Simulation summary

compound; space group; functional; calculated E_gap [eV]
InSnAs; Imm2; HSE; 0.0
Ga2ZnS4; P-42m; G0W0 with spin-orbit coupling; 3.6
PbS3; P2_1/m; HSE; 0.6
NiMn2VAs2; Pmc2_1; r²SCAN; 0.0